H1 Sc1 Se2 [Pmn2₁, No. 31] by r²SCAN+rVV10 => 3d-projected electron count per Sc site in the occupied bands 1.6, 1s-projected electron count per H site in the occupied bands 0.6, occupied H 1s band centre relative to the VBM -4.85 eV, 4p-projected electron count per Se site in the occupied bands 4.7, occupied Se 4p band centre relative to the VBM -2.55 eV
lanthanum oxysulfate (La₂O₂(SO₄)) [I4̄2m, No. 121] by r2SCAN meta-GGA => enthalpy of formation -2.88 eV/atom
Cu3 O1 P1 Se3 [Cm, No. 8] by HSE06 hybrid DFT => calculated minimum vertical gap between the valence and conduction bands 1.52 eV, calculated Eg^SOC 1.28 eV
F5 Rb2 Ti1 [Immm, No. 71] by r²SCAN+U => electron effective mass 15.00 mₑ
C₁₂H₉BrClN₃O₃ [Cc, No. 9] by r²SCAN+rVV10 => average net Bader charge per C atom 0.32 e, average net Bader charge per H atom 0.09 e, average net Bader charge per O atom -0.74 e, average net Bader charge per N atom -0.75 e, average net Bader charge per Br atom 0.09 e, average net Bader charge per Cl atom -0.22 e
Co1 Pd1 Sb2 [P3̄m1, No. 164] by r2SCAN meta-GGA => 11 component of the elastic stiffness tensor in Voigt notation 183 GPa, 12 component of the elastic stiffness tensor in Voigt notation 95.4 GPa, 13 component of the elastic stiffness tensor in Voigt notation 75.3 GPa, 33 component of the elastic stiffness tensor in Voigt notation 199 GPa, 44 component of the elastic stiffness tensor in Voigt notation 57.4 GPa, 14 component of the elastic stiffness tensor in Voigt notation 8.9 GPa
Fe1 Ni2 Rh1 [I4/mmm, No. 139] by r2SCAN meta-GGA => average volume per atom 11.9 Å³/atom
Ge1 Nb2 Rh2 Sn1 [Pm, No. 6] by r2SCAN meta-GGA => shortest Nb–Rh distance 2.53 angstrom, shortest Rh–Ge distance 2.57 angstrom, shortest Rh–Sn distance 2.63 angstrom